Calculated properties

Calculations on a free-standing (001) slab of polar orthorhombic (Pca21) HfO2 with 6 cation layers (polar axis c, with 2 H2O taken up on each face per 26 Å² cell, faces named by its polarization as cut) with r²SCAN+rVV10 (remark: not checked against measurements; the film left that phase as it relaxed, and what it became depends on the search) yield a mean bond length of O bound to 4 cations (at the polarization's positive face) of 2.17 Å, a mean Bader charge of O bound to 4 cations (at the polarization's positive face) of -1.35 e, a mean bond length of OH bound to 1 cation (at the polarization's positive face) of 2.07 Å, a mean Bader charge of OH bound to 1 cation (at the polarization's positive face) of -0.66 e, a mean bond length of OH bound to 2 cations (at the polarization's positive face) of 2.08 Å and a mean Bader charge of OH bound to 2 cations (at the polarization's positive face) of -0.66 e.
Calculations on a free-standing (001) slab of monoclinic (P21/c) ZrO2 with 6 cation layers (with 2 HCl taken up on each face per 27 Å² cell) with r²SCAN+rVV10 (remark: not checked against measurements) yield a mean bond length of O bound to 4 cations (at the surface) of 2.23 Å, a mean Bader charge of O bound to 4 cations (at the surface) of -1.36 e, a mean bond length of OH bound to 2 cations (at the surface) of 2.08 Å and a mean Bader charge of OH bound to 2 cations (at the surface) of -0.65 e.